Simulation summary

aqueous scission of the molybdenum–oxygen bond in MoO2(OH)-OMoO2OH (a molecular model for MoO3) by HF in the presence of H3O⁺, 3 additional explicit water molecules, 1 M preassociated etchant, incoming ligand binds to the metal first by ωB97M-V/SMD//B3LYP-D4 (remark: this method missed its lab check; includes the metal's uptake of water; the metal may hold too few waters; forms with a further bridge, which can be much lower, were left out) -> ΔEel(separated reactants → reactant complex) -43.9 kJ/mol, electronic energy of the first transition structure (Mo–F formation accompanied by H transfer) measured from the reactants at infinite separation -45.8 kJ/mol, electronic energy of intermediate I1 (bond retained, non-aqua ligand newly attached to the metal) measured from the separated-reactant limit -82.7 kJ/mol, second-step (H transfer) transition-state electronic energy relative to the reactants at infinite separation -69.9 kJ/mol, Eel(INT2) − Eel(separated reactants) with the bond intact and a new non-H2O ligand on the metal -74.0 kJ/mol, electronic energy of TS3 (Mo-O bond cleavage) relative to the separated reactants -51.0 kJ/mol
polar Pca2₁ Hf0.25Zr0.75O2 containing Sc on 6.25% of cation sites together with compensating O-site vacancies on 1.56% of O sites, unstressed, disorder represented by a single Zr23Hf7Sc2O63 quasirandom cell by hybrid DFT (HSE06) (remark: not checked against measurements) -> computed energy gap (counting any defect levels) 5.08 eV
sapphire (aluminium oxide), C_Al-O_i pair, charge +1, C1 symmetry, atom: the defect's C, with 4 O as neighbours by DFT (r2SCAN) -> Einstein wavenumber ν̃_E in the stiffest direction with the remaining atoms held fixed 1013 cm^-1, middle principal Einstein frequency of the atom with the rest of the lattice held fixed 953 cm^-1, lowest principal Einstein frequency of the atom with the rest of the lattice held fixed 937 cm^-1
(111)-oriented polar orthorhombic Hf0.5Zr0.5O2 (space group Pca2_1) between short-circuited (0001)-oriented ruthenium electrodes, 6 cation planes thick, ordered alloy, hcp Ru strained to fit the film, abrupt single-domain model, polarization counted from cubic fluorite, with Nb in place of all the outermost cations and 1/2 O added for each outermost cation at its top interface, polarized away from the top interface, at the interface that the polarization points toward by r2SCAN+rVV10 (remark: not checked against measurements) -> out-of-plane separation Δz between the film's outermost cations and the electrode's terminating plane 2.78 angstrom, corrugation of the electrode plane nearest the film 0.16 angstrom, Q_Bader/A of the electrode's nearer half -0.84 e/nm², average atoms-in-molecules (AIM) charge q(O) of the film's outermost oxygen -1.27 e, max. height of film O above the film's terminating cation layer 0.78 angstrom
product complex for HfI4 + Si(NH2)3 → HfI3 + SiI(NH2)3 in the gas phase, doublet; second reactant: a molecular model of a K centre, which is a threefold Si with an unpaired electron; surface modeled: silicon nitride by ωB97X-D3(BJ) -> entropy relative to the separated reactants at 298 K and 1 bar -190.5 J/(mol K), length of the extra hafnium-nitrogen bond connecting the two reaction partners 2.37 angstrom, bond order (Mayer) of the additional Hf···N bonding interaction between the reactants 0.41, sum of Hirshfeld charges on the atoms of the first reactant -0.39 e, total spin population on the atoms of the first reactant 0.89
alpha-quartz silicon dioxide, C_O-Ge_Si pair, charge 0, spin 1, about C1 symmetry, nucleus: O with 2 Si at 1.61 to 1.62 Å, 2.75 Å from the atom with the most spin by hybrid DFT (HSE06) -> ¹⁷O HFC principal value Aii (lowest in magnitude) -9.59 MHz, ¹⁷O HFC principal value Aii (second largest in magnitude) -10.4 MHz, oxygen-17 hyperfine interaction tensor eigenvalue farthest from zero -16.6 MHz, A_iso^core(¹⁷O) 1.75 MHz
Si(100)-(2×1), with one Cl on each dimer atom, etch step (*O)2(*SiCl)SiCl + HCl(g) → (*O)(*SiCl)SiCl2 + *OH (HCl breaking the Si-O back bond; O inserted in two of its back bonds), 1.18 nm² cell by transition-state theory on HSE06-D3(BJ)//r2SCAN+rVV10 with a ωB97M-V cluster correction (remark: r2SCAN+rVV10 missed its lab check on barriers) -> log10(r/s⁻¹) for barrier crossing per vacant site from the gas at 1 Torr and 25 °C -22.2, log10(r/s⁻¹) for barrier crossing per vacant site from the gas at 1 Torr and 250 °C -11.6, log10(r/s⁻¹) for barrier crossing per vacant site from the gas at 1 Torr and 600 °C -5.8, common logarithm of the rate coefficient in s⁻¹ for crossing the barrier from the adsorbed state at 25 °C -16.5, common logarithm of the rate coefficient in s⁻¹ for crossing the barrier from the adsorbed state at 250 °C -5.0
gas-phase dissociation WF5(OiPr)⁻ → WF5⁻ + OiPr by ωB97M-V//ωB97X-D3(BJ) (remark: not checked against measurements) -> 0 K dissociation energy 4.06 eV
clean W(110), reaction C4H12NSi* + H2 → C4H13NSi + H* at a full inhibitor layer of bis(dimethylamino)dimethylsilane (bound by SiMe2(NMe2)2 → SiC4H12N* + C2H6N*; 1.3 per nm²), A = 1.48 nm² per cell by RPBE//r2SCAN+rVV10 (remark: r2SCAN+rVV10 missed its lab check on layers' densities and losses) -> reaction energy to the fully separated products, referenced to the separated reactants -0.24 eV
surface step NH* -> H* + N* on MnP-type RhSi (011), Si-terminated, in the b < a < c axis setting by optB88-vdW//rev-vdW-DF2 (remark: not checked against measurements) -> energy change of the surface reaction, each species adsorbed on its own 0.54 eV
gaseous MoCpH(CO)2, name: dicarbonyl(cyclopentadienyl)hydridomolybdenum by PBE0-D3(BJ)//ωB97X-D3(BJ) (remark: not checked against measurements) -> first VDE of the corresponding monoanion 2.29 eV
AlH(N(CH3)2) adsorbed on Al-terminated γ-TiAl(110) by rev-vdW-DF2 -> d_min(Al–Ti), adsorbate Al to surface Ti 2.69 angstrom, shortest aluminum-aluminum bond from adsorbate to surface 2.78 angstrom, d_min(N–Al), adsorbate N to surface Al 2.00 angstrom, adsorbate Al–N bond length 2.00 angstrom, adsorbate C–N bond length 1.48 angstrom, adsorbate Al–H bond length 1.61 angstrom
hydroxylated monoclinic HfO2(-111), with 2.3 terminal OH and 2.3 bridging OH per nm², Ru atom (bonded to 7 C) of intact adsorbed tricarbonyl(2,3-dimethylbutadiene)ruthenium, coverage 0.76 per nm² by r2SCAN ΔSCF on r2SCAN+rVV10 geometries (remark: not checked against measurements; less sure for a transition metal in a compound) -> core-level Ru 3d5/2 binding-energy shift (relative to Ru bonded to 7 C in gaseous Ru(dmbd)(CO)3) 0.08 eV, initial-state part of the Ru 3d5/2 shift (relative to Ru bonded to 7 C in gaseous Ru(dmbd)(CO)3) 0.97 eV, final-state (screening) part of the Ru 3d5/2 shift (relative to Ru bonded to 7 C in gaseous Ru(dmbd)(CO)3) -0.89 eV
molybdenum (Im-3m), under [211] uniaxial tensile stress by DFT (r2SCAN) -> spacing of the Mo-Mo neighbours stretched most by the load at 0% strain in tension 2.729 angstrom, spacing of the Mo-Mo neighbours stretched most by the load at 1% strain in tension 2.755 angstrom, spacing of the Mo-Mo neighbours stretched most by the load at 2.5% strain in tension 2.794 angstrom, spacing of the Mo-Mo neighbours stretched most by the load at 5% strain in tension 2.860 angstrom, spacing of the Mo-Mo neighbours stretched most by the load at 7.5% strain in tension 2.926 angstrom, spacing of the Mo-Mo neighbours stretched most by the load at 10% strain in tension 2.994 angstrom
gallium silicate model compound Si(OH)3-OGa(OH)2(H2O) undergoing Si–O cleavage by H3PO4 in aqueous medium, 3 additional explicit water molecules, 1 M etchant, associative pathway, not the lowest path found by PBE0-D3(BJ)/SMD//B3LYP-D4 (remark: this method missed its lab check; the metal has fewer neighbors than in many solids, so may react far more easily than its film; the metal may hold too few waters; forms with a further bridge, which can be much lower, were left out) -> ΔG‡ at 25 °C (maximum rise in G from the reactants or any prior minimum) 58.9 kJ/mol
vertical heterostructure of bottom MoSe2 (AbA), middle WSe2 (BaB) and top WSe2 (AcA) monolayers, stacking notation starts at the bottom, capitals mark anions, common in-plane lattice imposed on the layers by HSE06-D3(BJ) on r2SCAN+rVV10 geometries (remark: not checked against measurements) -> electrostatic potential of the top vacuum region relative to the bottom one -16.4 mV, 2D polarization Pz (+z upward, normal to the layers) -0.145 pC/m
one Pb atom on a free-standing pristine MoTe2 monolayer with the trigonal prismatic 1H structure, initial adsorption site, periodic layer of 63 atoms per supercell by HSE06+rVV10 on r2SCAN+rVV10 geometries -> energy of the highest occupied state referenced to the atom-side vacuum level -4.55 eV, bottom empty electronic level, measured from the vacuum level on the side where the atom sits -3.67 eV
non-crystalline InGaZnO4, O atom (bonded to 2 In and 2 Zn; 2.99 Å from the defect) at an O vacancy holding one H (charge -1; as H on metal; the missing O was bonded to 2 Ga and 1 Zn; nearest metals In at 2.0 Å, In at 2.1 Å, In at 2.4 Å, Ga at 2.8 Å and Ga at 3.5 Å) by HSE06 on r2SCAN geometries (remark: such values missed their lab check; a learned potential made the glass; it may ionize in a larger cell; metals trap two of the electrons, and in HSE06 such forms are almost never as stable as charge +1) -> ¹⁷O NMR quadrupolar coupling parameter C_Q -3.81 MHz
the Σ3 (110) twist grain boundary in L12 Al3Sc by DFT (PBEsol) (remark: not checked against measurements) -> specific grain boundary energy 1.039 J/m^2
otherwise H-covered Ge(001)-2×1, with its top layer of Si, band of the bend of H bonded to two Si (mixed with the bend of SiH bonded to two Ge; the higher in wavenumber of 2 such; one mode per cell) at the reacting site after the step Cl* + H* → HCl(g) (with both atoms from the first of two neighbouring top atoms that aren't dimerised (SiH-Cl and SiH-H); each site atom also has an outer H), in-plane cell area of 2.6 nm² by rev-vdW-DF2 (remark: not checked against measurements; the product may have lower forms) -> IR intensity per cell with the field normal to the surface 1.9 km/mol
attack of water on Si(OH)3-OZr(OH)3 (a cluster representing zirconium silicate) that breaks the Si–O bond in aqueous solution, in neat water with 3 additional explicit waters, associative route by ωB97M-V/SMD//B3LYP-D4 (remark: this method missed its lab check; the metal has fewer neighbors than in many solids, so may react far more easily than its film; the metal may hold too few waters; forms with a further bridge, which can be much lower, were left out) -> gas-phase electronic contribution to ΔG‡ at 25 °C 87.5 kJ/mol, contribution of implicit solvation to the free energy of activation at 25 °C -15.2 kJ/mol, zero-point vibrational energy (ZPVE) contribution to the Gibbs energy of activation at 25 °C -1.8 kJ/mol, thermal enthalpy correction to ΔG‡ (excluding ZPE) at 25 °C -6.0 kJ/mol, entropic contribution (−TΔS‡) to the Gibbs free energy of activation at 25 °C 13.2 kJ/mol
hydrolysis of the Si-Si bond in SiH2F-SiH3 (a cluster model of silicon) in aqueous solution, in neat water with 3 additional explicit waters, associative route by ωB97M-V/SMD//B3LYP-D4 (remark: this method missed its lab check) -> free energy of the pre-reaction complex with respect to the isolated reactants at 25 °C 15.8 kJ/mol, free energy of intermediate 1 (adduct) at 25 °C with respect to the separated reactants 68.3 kJ/mol, G(INT2) − G(separated reactants) at 25 °C (bond broken, new group on the center) 79.8 kJ/mol, G_rel of the 3rd TS (3 H transfers, T = 25 °C, separated reactants as reference) 80.7 kJ/mol, relative free energy of the product complex (PC) at 25 °C, with the sum of the isolated reactants set to zero -94.5 kJ/mol
stack of pseudomorphic Si0.5Ge0.5 on Si(001), interface number 2 by HISS (remark: the same calculation in HSE06 missed its lab check) -> valence band offset (VBM of Si0.5Ge0.5 less that of Si) 0.55 eV
vanadium on W's site in free-standing monolayer 2H-WSe2 by hybrid DFT (HSE06) (remark: a hybrid suits the metal reservoir poorly; not checked against measurements) -> formation energy of the neutral defect, referenced to bcc V and bcc W -0.21 eV
S substituting for Ni at the coincidence interface of NiAl(110) with two sheets of graphene, 1 solute per 1.04 nm², 9:20 surface-cell coincidence, twist 30°, graphene strain 0.8% and -1.2% by RPBE+D4 (remark: the same calculation in r2SCAN missed its lab check; an idealized interface, with no sites tried inside the graphene) -> free-surface minus interface segregation energy per solute atom (Rice-Wang, negative = embrittling), with the solute on the NiAl fracture surface -0.33 eV
bare Ru(0001), C atom (in C3H7Cl2Si; bonded to 2 H and 2 C) of reacted Si(nPr)Cl3 (split into C3H7Cl2Si (on Ru) and Cl (on Ru)), coverage 0.99 per nm² by RPBE ΔSCF on r2SCAN+rVV10 geometries (remark: its lab check passed, but had no case like this; other products may be lower) -> C 1s BE (vs. EF, one-point calibration to experiment) 284.55 eV
pair of neutral V and Sr atoms in vacuum, lowest electronic state found, relative to the separated-atom limit by scalar-relativistic r2SCAN (remark: not checked against measurements; r2SCAN's free V atom has a configuration that isn't the lowest in CCSD(T)) -> interaction energy at a separation of 1.5 Å 14.62 eV, interaction energy at a separation of 1.6 Å 9.389 eV, interaction energy at a separation of 1.8 Å 3.669 eV, interaction energy at a separation of 2 Å 1.232 eV, interaction energy at a separation of 2.2 Å 0.114 eV, interaction energy at a separation of 2.4 Å -0.407 eV
amorphous In-Ga-Zn oxide (In:Ga:Zn = 1:3:2), O atom (bonded to 2 Ga and 1 Zn; 2.84 Å from the defect) at an O vacancy holding one H (charge -1; as H on metal; the missing O was bonded to 3 Ga; nearest metals Ga at 1.4 Å, In at 2.1 Å, Zn at 2.4 Å, Ga at 3.3 Å and Ga at 3.4 Å) by DFT (r2SCAN) (remark: such values missed their lab check; a learned potential made the glass; metals trap two of the electrons, and in HSE06 such forms are almost never as stable as charge +1) -> ¹⁷O NMR quadrupolar coupling parameter C_Q 5.32 MHz, electric field gradient asymmetry parameter 0.30
gaseous MgCl(SMe) by PBE0-D3(BJ) -> distance from the central Mg to the ligand Cl atom 2.180 angstrom, distance from the central Mg to the ligand S atom 2.275 angstrom, intrinsic atomic orbital charge on the central Mg 1.52 e, atoms-in-molecules (AIM) charge of the central Mg atom 1.64 e
gas-phase electron-impact dissociative ionization OF2 + e⁻ → F⁺ + OF + 2e⁻ by CCSD(T)//ωB97X-D3(BJ) (remark: not checked against measurements) -> reaction threshold energy from thermochemistry at 0 K 18.95 eV
loss of one H atom from adsorbed CH3CCHC to the Co/Si-terminated CoSi(100) surface, leaving CH2CCHC* and H* by harmonic transition-state theory on RPBE//rev-vdW-DF2 -> log10(k1/s⁻¹), forward step, T = 200 °C 4.2, log10(k1/s⁻¹), forward step, T = 300 °C 5.7, log10(k1/s⁻¹), forward step, T = 400 °C 6.8, log₁₀(k_−1/s⁻¹), reverse step, per site with θ = 1 for each reacting adsorbate, T = 300 °C 10.2
aqueous cleavage of the Si-O bond of Si(OCH3)2(CH2OC(O)(C(CH3)(=CH2)))-OCH3 by acid hydrolysis with H3O⁺, extra explicit waters: 3, etchant: 1 M, mechanism: associative by ωB97M-V/SMD//B3LYP-D4 (remark: this method missed its lab check; probably too high, as the hydronium must stay beside the bond) -> free energy of the pre-reaction complex with respect to the isolated reactants at 25 °C 14.9 kJ/mol, free energy of TS1 (Si–O formation with H transfer) relative to the isolated reactants at 25 °C 63.3 kJ/mol, free energy of intermediate 1 (adduct) at 25 °C with respect to the separated reactants 51.0 kJ/mol, free energy of intermediate 2 (an adduct) with respect to the isolated reactants at 25 °C 50.2 kJ/mol, Gibbs free energy ΔG at 25 °C of the second transition state, in which the Si–O bond breaks and H is transferred, referenced to infinitely separated reactants 61.9 kJ/mol, relative free energy of the product complex (PC) at 25 °C, with the sum of the isolated reactants set to zero 12.4 kJ/mol